Computed values

Calculations on Ag2ScF5 [Immm] with r²SCAN+D3(BJ)-ATM yield an electron effective mass of 0.63 m0.